Calculated properties

HSE06@PBE gives a trigonal ordered ZnS<sub>0.5</sub>Se<sub>0.5</sub>(11-20) slab (#156) (film thickness 5.8 Å) an E<sub>vac</sub> − E<sub>CBM</sub> of 3.12 eV.

MACE-MPA-0 (machine-learned potential) gives rhombohedral Hf<sub>2</sub>CO (#166) (remark: without LO-TO splitting) a top zone-centre optical mode of 453 1/cm.